{"formula": "AsBiCdSn", "sg": "No. 9", "xc": "r2SCAN+rVV10", "volume [Å³ per atom]": 32.3}
{"formula": "AgLaOSe", "sg": "No. 129", "case": "neutral missing La atom (VLa), La-rich limit", "xc": "r²SCAN", "defect formation energy [eV]": 10.37}
{"formula": "AlCuHg2Te4 (230) surface", "sg": "No. 31", "xc": "r²SCAN", "surface energy [J/m²]": 0.20}
{"formula": "Nb5Pd2", "sg": "No. 69", "xc": "r2SCAN+rVV10", "density [g/cm³]": 9.56, "energy above competing phases [meV/atom]": 13, "cohesive energy [eV/atom]": 6.31, "states at Fermi level [per eV per atom]": 0.76}